Simulation summary

Crystal, Symmetry, Method, Mean distance between the cobalt site and the 5 closest atoms [Å]
Co₄B₃, "C2/c, #15", GGA-PBEsol, 2.076